Si(111) with a single hydrogen atom chemisorbed on each first-layer silicon atom, etch step (*Si)GeH2Cl + HCl(g) → *SiH + GeH2Cl2(g) (HCl breaking the last Ge-Si back bond), cell area 1.15 nm² by transition-state theory on HSE06-D3(BJ)//r2SCAN+rVV10 with a CCSD(T) cluster correction (remark: r2SCAN+rVV10 missed its lab check on barriers) → log10 reaction rate (s⁻¹ per free site, from gas, 1 Torr, 25 °C) -28.8, log10 reaction rate (s⁻¹ per free site, from gas, 1 Torr, 250 °C) -15.4, log10 reaction rate (s⁻¹ per free site, from gas, 1 Torr, 600 °C) -8.1, log10 of the elementary-step rate constant in s⁻¹ from the adsorbed state at T = 25 °C -23.0, log10 of the elementary-step rate constant in s⁻¹ from the adsorbed state at T = 250 °C -8.1